Calculated properties

With r²SCAN+rVV10, we obtain for polar orthorhombic ZrO2 (space group 29) with cation-site Sc at 6.25% and compensating O vacancies on 1.56% of the O sublattice (one Zr30Sc2O63 quasi-random supercell as a single-domain (001) film, equibiaxial strain of -3%, Voigt axes set with 1 on the long axis and 3 on the polarization vector counted from the fluorite structure) (remark: not checked against measurements) a piezoelectric constant e31 of -0.23 C/m², a piezoelectric constant e32 of -2.10 C/m², a piezoelectric constant e15 of 0.07 C/m² and a piezoelectric constant e24 of 0.93 C/m². With r2SCAN, we obtain for polar orthorhombic (Pca21) Hf0.5Zr0.5O2 with Al on 12.5% of the cation sites and Nb on 12.5% of the cation sites (stress-free, one quasi-random Hf12Zr12Al4Nb4O64 cell, single domain, axis 1 the long one and 3 along the polarization as counted from fluorite) (remark: not checked against measurements) a piezoelectric constant e31 of -6.58 C/m², a piezoelectric constant e32 of -3.78 C/m², a piezoelectric constant e15 of -0.83 C/m² and a piezoelectric constant e24 of 0.23 C/m². With HSE06, we obtain for Y,V-codoped polar orthorhombic ZrO2 (Pca2₁) with 9.38% Y and 9.38% V on the cation sites (σ = 0, Zr26Y3V3O64 SQS (one configuration), monodomain, direction 1 = longest axis, direction 3 = +P defined from the fluorite structure) (remark: not checked against measurements; the polar phase is strongly distorted) a piezoelectric constant e31 of -2.63 C/m², a piezoelectric constant e32 of -2.17 C/m², a piezoelectric constant e15 of -0.63 C/m² and a piezoelectric constant e24 of 0.82 C/m². Calculations on polar orthorhombic Hf0.5Zr0.5O2 (space group 29) with cation-site Ga at 6.25% and compensating O vacancies on 1.56% of the O sublattice (one Hf15Zr15Ga2O63 quasi-random supercell as a single-domain (001) film, equibiaxial strain of -3%, Voigt axes set with 1 on the long axis and 3 on the polarization vector counted from the fluorite structure) with PBEsol (remark: not checked against measurements) yield a piezoelectric constant e31 of 0.17 C/m², a piezoelectric constant e32 of -1.78 C/m², a piezoelectric constant e15 of 0.16 C/m² and a piezoelectric constant e24 of 1.08 C/m². Calculations on Li/Ta co-substituted wurtzite AlN with cation-site fractions of 16.7% Li and 16.7% Ta (stress-free, Al32Li8Ta8N48 SQS supercell, one configuration, monodomain) with LDA (remark: not checked against measurements) yield a piezoelectric constant e31 of -1.01 C/m², a piezoelectric constant e15 of -0.12 C/m² and a piezoelectric constant e31,f of a clamped film of -5.66 C/m². Calculations on wurtzite GaN alloyed with B at 16.7% of the cation sites ((0001) film, biaxial strain ε = 0%, one Ga40B8N48 quasirandom cell, no domain walls) with PBEsol (remark: not checked against measurements) yield a piezoelectric constant e31 of -0.43 C/m², a piezoelectric constant e15 of -0.24 C/m² and a piezoelectric constant e31,f of a clamped film of -0.34 C/m². Calculations on wurtzite GaN with B on 8.33% of the cation sites ((0001) film at -3% biaxial strain, one quasi-random Ga44B4N48 cell, single domain) with r2SCAN (remark: not checked against measurements) yield a piezoelectric constant e31 of -0.69 C/m², a piezoelectric constant e15 of -0.43 C/m² and a piezoelectric constant e31,f of a clamped film of -0.67 C/m². Calculations on polar orthorhombic ZrO2 (space group 29) with cation-site Al at 6.25% and compensating O vacancies on 1.56% of the O sublattice (one Zr30Al2O63 quasi-random supercell as a single-domain (111) film, equibiaxial strain of -1%, Voigt axes set with 1 on the long axis and 3 on the polarization vector counted from the fluorite structure) with PBEsol (remark: not checked against measurements) yield a piezoelectric constant e31 of -0.10 C/m², a piezoelectric constant e32 of -2.92 C/m², a piezoelectric constant e15 of 0.19 C/m² and a piezoelectric constant e24 of 1.09 C/m². Calculations on Hf0.5Zr0.5O2 (Pca2₁) doped with Te at 12.5% of the cation sublattice (σ = 0, Hf14Zr14Te4O64 SQS (one configuration), monodomain, direction 1 = longest axis, direction 3 = +P defined from the fluorite structure) with r2SCAN (remark: not checked against measurements) yield a piezoelectric constant e31 of -1.69 C/m², a piezoelectric constant e32 of -1.04 C/m², a piezoelectric constant e15 of -0.49 C/m² and a piezoelectric constant e24 of 0.70 C/m². With HSE06, we obtain for wurtzite AlN with Mg on 33.3% of the cation sites and V on 16.7% of the cation sites (stress-free, one quasi-random Al24Mg16V8N48 cell, single domain) (remark: not checked against measurements) a piezoelectric constant e31 of -0.45 C/m², a piezoelectric constant e15 of -0.13 C/m² and a piezoelectric constant e31,f of a clamped film of -1.58 C/m². With PBEsol, we obtain for ZrO2 (Pca2₁) doped with Ce at 6.25% of the cation sublattice (one Zr30Ce2O64 quasi-random supercell as a single-domain (001) film, equibiaxial strain of -3%, Voigt axes set with 1 on the long axis and 3 on the polarization vector counted from the fluorite structure) (remark: not checked against measurements) a piezoelectric constant e31 of -0.44 C/m², a piezoelectric constant e32 of -2.03 C/m², a piezoelectric constant e15 of 0.07 C/m² and a piezoelectric constant e24 of 0.98 C/m². With LDA, we obtain for wurtzite ZnO alloyed with Be at 50% of the cation sites (stress-free, Zn24Be24O48 SQS supercell, one configuration, monodomain) (remark: not checked against measurements) a piezoelectric constant e31 of -0.52 C/m², a piezoelectric constant e15 of -0.35 C/m² and a piezoelectric constant e31,f of a clamped film of -0.86 C/m². Calculations on polar orthorhombic ZrO2 (space group 29) with cation-site Mg at 3.12% and compensating O vacancies on 1.56% of the O sublattice (one Zr31MgO63 quasi-random supercell as a single-domain (001) film, equibiaxial strain of -3%, Voigt axes set with 1 on the long axis and 3 on the polarization vector counted from the fluorite structure) with LDA (remark: not checked against measurements) yield a piezoelectric constant e31 of 0.39 C/m², a piezoelectric constant e32 of -2.21 C/m², a piezoelectric constant e15 of 0.15 C/m² and a piezoelectric constant e24 of 1.10 C/m². Calculations on V,N-codoped polar orthorhombic Hf0.5Zr0.5O2 (Pca2₁) with V on 6.25% of cation sites and N on 3.12% of anion sites (σ = 0, Hf15Zr15V2O62N2 SQS (one configuration), monodomain, direction 1 = longest axis, direction 3 = +P defined from the fluorite structure) with r2SCAN (remark: not checked against measurements) yield a piezoelectric constant e31 of -2.82 C/m², a piezoelectric constant e32 of -1.93 C/m², a piezoelectric constant e15 of -0.54 C/m² and a piezoelectric constant e24 of 0.63 C/m². Calculations on ZrO2 (Pca2₁) doped with Ti at 18.8% of the cation sublattice (σ = 0, Zr26Ti6O64 SQS (one configuration), monodomain, direction 1 = longest axis, direction 3 = +P defined from the fluorite structure) with LDA (remark: not checked against measurements) yield a piezoelectric constant e31 of -2.69 C/m², a piezoelectric constant e32 of -2.47 C/m², a piezoelectric constant e15 of -0.62 C/m² and a piezoelectric constant e24 of 0.89 C/m². With r2SCAN, we obtain for polar orthorhombic (Pca21) ZrO2 with Sc on 18.8% of the cation sites and compensating vacancies on 4.69% of the O sites (stress-free, one quasi-random Zr26Sc6O61 cell, single domain, axis 1 the long one and 3 along the polarization as counted from fluorite) (remark: not checked against measurements; a more distorted form of the stress-free polar phase is lower) a piezoelectric constant e31 of 0.69 C/m², a piezoelectric constant e32 of -1.11 C/m², a piezoelectric constant e15 of 0.16 C/m² and a piezoelectric constant e24 of 1.13 C/m². Calculations on polar orthorhombic (Pca21) HfO2 with Ti on 12.5% of the cation sites (stress-free, one quasi-random Hf28Ti4O64 cell, single domain, axis 1 the long one and 3 along the polarization as counted from fluorite) with HSE06 (remark: not checked against measurements) yield a piezoelectric constant e31 of -4.90 C/m², a piezoelectric constant e32 of -2.79 C/m², a piezoelectric constant e15 of -0.74 C/m² and a piezoelectric constant e24 of 0.41 C/m². Calculations on polar orthorhombic ZrO2 (space group 29) with cation-site Gd at 12.5% and compensating O vacancies on 3.12% of the O sublattice (one Zr28Gd4O62 quasi-random supercell as a single-domain (111) film, equibiaxial strain of +2%, Voigt axes set with 1 on the long axis and 3 on the polarization vector counted from the fluorite structure) with r²SCAN+rVV10 (remark: not checked against measurements; the polar phase is strongly distorted; a more distorted form of the stress-free polar phase is lower) yield a piezoelectric constant e31 of -0.30 C/m², a piezoelectric constant e32 of -1.59 C/m², a piezoelectric constant e15 of 0.04 C/m² and a piezoelectric constant e24 of 0.99 C/m². With r²SCAN+rVV10, we obtain for HfO2 (Pca2₁) doped with Te at 12.5% of the cation sublattice (σ = 0, Hf28Te4O64 SQS (one configuration), monodomain, direction 1 = longest axis, direction 3 = +P defined from the fluorite structure) (remark: not checked against measurements) a piezoelectric constant e31 of -1.55 C/m², a piezoelectric constant e32 of -1.06 C/m², a piezoelectric constant e15 of -0.41 C/m² and a piezoelectric constant e24 of 0.62 C/m². With PBEsol, we obtain for polar orthorhombic Hf0.5Zr0.5O2 (space group 29) with cation-site La at 12.5% and compensating O vacancies on 3.12% of the O sublattice (σ = 0, Hf14Zr14La4O62 SQS (one configuration), monodomain, direction 1 = longest axis, direction 3 = +P defined from the fluorite structure) (remark: not checked against measurements) a piezoelectric constant e31 of -1.07 C/m², a piezoelectric constant e32 of -1.58 C/m², a piezoelectric constant e15 of 0.07 C/m² and a piezoelectric constant e24 of 0.54 C/m². With r²SCAN+rVV10, we obtain for polar orthorhombic Hf0.5Zr0.5O2 (space group 29) with cation-site Gd at 6.25% and compensating O vacancies on 1.56% of the O sublattice (one Hf15Zr15Gd2O63 quasi-random supercell as a single-domain (001) film, equibiaxial strain of -3%, Voigt axes set with 1 on the long axis and 3 on the polarization vector counted from the fluorite structure) (remark: not checked against measurements) a piezoelectric constant e31 of -0.53 C/m², a piezoelectric constant e32 of -2.10 C/m², a piezoelectric constant e15 of 0.08 C/m² and a piezoelectric constant e24 of 0.85 C/m². With r²SCAN+rVV10, we obtain for orthorhombic Pca2_1 Hf0.5Zr0.5O2 with Y and Ge on 12.5% and 6.25% of the cation sites and compensating V_O on 3.12% of the O sites (σ = 0, Hf13Zr13Y4Ge2O62 SQS (one configuration), monodomain, direction 1 = longest axis, direction 3 = +P defined from the fluorite structure) (remark: not checked against measurements) a piezoelectric constant e31 of -0.63 C/m², a piezoelectric constant e32 of -0.97 C/m², a piezoelectric constant e15 of 0.06 C/m² and a piezoelectric constant e24 of 0.72 C/m². With r²SCAN+rVV10, we obtain for Pca2₁ ZrO2 with 12.5% La on cation sites and compensating vacancies on 3.12% of O sites, dopants filling adjacent cation planes perpendicular to the b axis in turn (mechanically free, Zr28La4O62 cell, monodomain, long axis as 1, polarization as 3, sign of P taken from the fluorite reference) (remark: not checked against measurements; linear only in small strains) a piezoelectric constant e31 of -0.02 C/m², a piezoelectric constant e32 of -1.87 C/m², a piezoelectric constant e15 of -0.44 C/m² and a piezoelectric constant e24 of 0.54 C/m². With PBEsol, we obtain for polar orthorhombic HfO2 (space group 29) with cation-site Gd at 6.25% and compensating O vacancies on 1.56% of the O sublattice (one Hf30Gd2O63 quasi-random supercell as a single-domain (001) film, equibiaxial strain of -3%, Voigt axes set with 1 on the long axis and 3 on the polarization vector counted from the fluorite structure) (remark: not checked against measurements) a piezoelectric constant e31 of -0.49 C/m², a piezoelectric constant e32 of -1.58 C/m², a piezoelectric constant e15 of 0.09 C/m² and a piezoelectric constant e24 of 0.86 C/m².